Simulation summary

PbSb₂O₆ (P-31m) by r2SCAN => mean Bader basin volume V_Bader of Pb 22.3 Å³, mean Bader basin volume V_Bader of Sb 9.2 Å³, mean Bader basin volume V_Bader of O 15.3 Å³